With HISS, we obtain for neutral V(W) in orthorhombic ordered W₀.₅Mo₀.₅Rh (Pmm2) (32-atom supercell) a density of electronic states g(E) within roughly 0.4 eV on either side of the Fermi level of 0.636 states/eV per atom.